First-principles data

When the gas-phase reaction Ge(triaz)2 → Ge(triaz) + triaz (triaz: 1,3-diisopropyltriazenido) is calculated with PBE0-D3(BJ) (remark: not checked against measurements), the enthalpy of bond dissociation at 298 K is 263.8 kJ/mol and the ΔS_rxn at 298 K and 1 bar is 228 J/(mol K). When the gas-phase reaction Si(NMe2)(OH)3 → Si(NMe2)(OH)2 + OH is calculated with r2SCAN-D4//PBE0-D3(BJ) (remark: not checked against measurements), the enthalpy of bond dissociation at 298 K is 536.5 kJ/mol. When the gas-phase reaction Ni(CO)3(SMe2) → Ni(CO)3 + Me2S is calculated with r2SCAN-D4//PBE0-D3(BJ) (remark: this method missed its lab check), the enthalpy of bond dissociation at 298 K is 99.4 kJ/mol. When the gas-phase reaction SiCl3(NCO) → SiCl3 + NCO is calculated with ωB97M-V//PBE0-D3(BJ) (remark: not checked against measurements), the enthalpy of bond dissociation at 298 K is 496.1 kJ/mol, the Gibbs energy change on reaction at 298 K and 1 bar is 449 kJ/mol, the Gibbs energy change on reaction at 500 K and 1 bar is 415 kJ/mol and the Gibbs energy change on reaction at 700 K and 1 bar is 381 kJ/mol. When the gas-phase reaction GaH2(OtBu) → GaH(OtBu) + H is calculated with CCSD(T)//PBE0-D3(BJ) (remark: not checked against measurements), the enthalpy of bond dissociation at 298 K is 335.3 kJ/mol. We ran r2SCAN-D4//PBE0-D3(BJ) on the gas-phase reaction HfFCl3 → HfFCl2 + Cl (remark: not checked against measurements) and found that its enthalpy of bond dissociation at 298 K is 507.1 kJ/mol. We ran ωB97M-V//PBE0-D3(BJ) in PySCF on the gas-phase reaction HfCl4(NCMe) → HfCl4 + MeCN (NCMe: acetonitrile) (remark: not checked against measurements) and found that its enthalpy of bond dissociation at 298 K is 71.1 kJ/mol. We ran ωB97M(2)//PBE0-D3(BJ) on the gas-phase reaction MoI4 → MoI3 + I and found that its enthalpy of bond dissociation at 298 K is 232.5 kJ/mol. We ran r2SCAN-D4//PBE0-D3(BJ) on the gas-phase reaction GaMe(NMe2)2 → GaMe(NMe2) + NMe2 (remark: not checked against measurements) and found that its enthalpy of bond dissociation at 298 K is 284.0 kJ/mol. We ran ωB97M-V//PBE0-D3(BJ) on the gas-phase reaction AlF3(PMe3) → AlF3 + PMe3 (remark: this method missed its lab check) and found that its enthalpy of bond dissociation at 298 K is 142.5 kJ/mol, its Gibbs energy change on reaction at 298 K and 1 bar is 99 kJ/mol, its Gibbs energy change on reaction at 500 K and 1 bar is 66 kJ/mol and its Gibbs energy change on reaction at 700 K and 1 bar is 34 kJ/mol. When the gas-phase reaction BMe2(NHtBu) → BMe2 + NHtBu is calculated with ωB97M-V//PBE0-D3(BJ) (remark: not checked against measurements), the enthalpy of bond dissociation at 298 K is 542.7 kJ/mol, the Gibbs energy change on reaction at 298 K and 1 bar is 483 kJ/mol, the Gibbs energy change on reaction at 500 K and 1 bar is 441 kJ/mol and the Gibbs energy change on reaction at 700 K and 1 bar is 399 kJ/mol. When the gas-phase reaction TiCl3(NC4H8) → TiCl3 + NC4H8 (NC4H8: pyrrolidino) is calculated with PBE0-D3(BJ) (remark: not checked against measurements), the enthalpy of bond dissociation at 298 K is 286.8 kJ/mol and the ΔS_rxn at 298 K and 1 bar is 174 J/(mol K). We ran CCSD(T)//PBE0-D3(BJ) on the gas-phase reaction AuMe3(NCMe) → AuMe3 + MeCN (NCMe: acetonitrile) and found that its enthalpy of bond dissociation at 298 K is 80.8 kJ/mol. We ran CCSD(T)//PBE0-D3(BJ) on the gas-phase reaction SiH3(GeH3) → SiH3 + GeH3 and found that its enthalpy of bond dissociation at 298 K is 305.6 kJ/mol. We ran ωB97M(2)//PBE0-D3(BJ) on the gas-phase reaction ZnMeF → ZnF + Me (remark: the same calculation in ωB97M-V missed its lab check) and found that its enthalpy of bond dissociation at 298 K is 323.9 kJ/mol. When the gas-phase reaction InMe2(NH2) → InMe(NH2) + Me is calculated with CCSD(T)//PBE0-D3(BJ) (remark: not checked against measurements), the enthalpy of bond dissociation at 298 K is 267.9 kJ/mol.